First-principles data

At the TASK level, Al2BiSbO8 (Cmmm) shows an electron effective mass of 0.29 m_0.

According to r2SCAN meta-GGA, a Sn dopant on a Si site in CoNi3Si8 (Fmmm, No. 69) (1 out of 16) has a unit-cell parameter a of 7.647 Å, a b lattice parameter of 7.652 Å, a cell parameter along the c axis of 10.82 Å, a mean dopant–neighbour distance over the 4 closest atoms of 2.446 Å and a change in average atomic volume of 3.566 %.

According to GAM, Cu2Al5 (I4/mmm) has a density of electronic states g(E) within roughly 0.2 eV on either side of the Fermi level of 0.360 states/eV per atom.

At the HSE03 level, a (101) film of NiAu2Zn3 (about 9 Å thick (on the ordered crystal's own axes)) shows a calculated band gap of 0.0 eV.

At the HSE06 hybrid DFT level, a Cu dopant on a Cr site in HfWCr4 (F-43m, No. 216) (1 out of 16) shows an energy of substitution of -0.1 eV.

At the r2SCAN meta-GGA level, the (100) surface plane of CsLi2Sb (Pmmn, No. 59) (14.3 Å thick film) shows a surface energy σ of 0.5 J/m2.

At the DFT (PBEsol) level, a neutral missing O atom (3-fold site) in YWO4 (C2/c, No. 15) (24-site supercell) (remark: doubtful: the average over energy may be far from the value at the Fermi level itself, and can even change the other way) shows a density of electronic states g(E) within roughly 0.4 eV on either side of the Fermi level of 0.302 states/eV per atom.

At the M06-SX level, gadolinium titanate (Fd-3m, No. 227) shows a calculated maximum gap around the Fermi energy of 5.077 eV, a calculated energy gap between occupied and unoccupied states of 5.077 eV and a largest single-site spin moment (m_max) of 6.886 μ_B. Experiment gives Gd2Ti2O7 (Fd-3m) a band gap of 3.5 eV (cubic pyrochlore) and an ordered moment of 7 μB (pyrochlore, polycrystal, for Gd, 0.8 K, on the ordered three quarters of Gd spins, intermediate phase, 160Gd-enriched, polarised neutron diffraction).

According to DFT (PBEsol), Cd substituting for Pd in Rh7Pd (Fm-3m) (1 in 4) has a density of electronic states g(E) within roughly 0.4 eV on either side of the Fermi level of 1.479 states/eV per atom.

At the r2SCAN+rVV10 level, a two-dimensional (2D) nanosheet of scandium oxide chloride (Pmmn, No. 59) (thickness 1 layer) shows a cleavage energy Ecl of 0.2 J/m2.

At the r2SCAN meta-GGA level, Y2ZnSn (P21/m) shows a separation of the closest pair of atoms of 2.756 Å.

According to PET-MAD-S 1.6 (machine-learned potential), the (110) surface plane of Ca3PbH2 (Cmcm, No. 63) (6.9 Å thick film) has a surface energy σ of 0.8 J/m2.

At the HSE06 hybrid DFT level, the (010) surface of Mg3IrCu (Cmcm) (16.4 Å film) shows a density of electronic states g(E) within roughly 0.2 eV on either side of the Fermi level of 0.311 states/eV per atom.

At the r2SCAN meta-GGA level, the (110) surface plane of SrSbS2I (P2_1/m, No. 11) (8.4 Å thick film) shows an electron affinity (EA) of 3.9 eV.

At the HSE06 hybrid DFT level, Sr8TeSe3H8 (C2/m) shows an electron effective mass of 0.41 m_0.

According to BEEF-vdW, Ba3Ga2Si4 (C2/m, No. 12) has a density of electronic states g(E) within roughly 0.4 eV on either side of the Fermi level of 0.440 states/eV per atom.

According to GAM, Mg4CuIn (C2/c, No. 15) (remark: doubtful: it includes the strain energy of another functional's geometry) has an enthalpy of formation of 0.1 eV/atom.

At the HSE06 hybrid DFT level, a neutral missing Rh atom in PdRh2Se4 (I4_1/amd, No. 141) (28-site supercell) shows a density of electronic states g(E) within roughly 0.4 eV on either side of the Fermi level of 0.414 states/eV per atom.

At the DFT (PBEsol) level, a neutral Rh-on-Ga antisite in LiRh4GaO8 (F-43m) (56-atom cell, from the pure elements) shows a defect formation enthalpy ΔHf of 4.1 eV.

At the rSCAN level, the (101) surface plane of RhGa4 (P-42_1c, No. 114) (7.9 Å thick film) (remark: doubtful) shows a density of electronic states g(E) within roughly 0.2 eV on either side of the Fermi level of 0.224 states/eV per atom.

At the r2SCAN meta-GGA level, the (11-20) surface plane of Ti2Fe3Sb2 (R3m, No. 160) (4.2 Å thick film) shows a ⟨dNN⟩ of 2.280 Å, a slab thickness between the outermost nuclei of 2.668 Å and a separation of the closest pair of atoms of 2.060 Å.

According to DFT-LDA, IrPtSi (P4/nmm, No. 129) has a density of electronic states g(E) within roughly 0.4 eV on either side of the Fermi level of 0.481 states/eV per atom.

At the rev-vdW-DF2 level, the (001) surface of TaNb5Mo6 (Immm) (20.3 Å film) shows a density of electronic states g(E) within roughly 0.2 eV on either side of the Fermi level of 0.723 states/eV per atom.

According to HSE06 hybrid DFT, β-MoGe2 (I4/mmm) has a density of electronic states g(E) within roughly 0.4 eV on either side of the Fermi level of 0.104 states/eV per atom.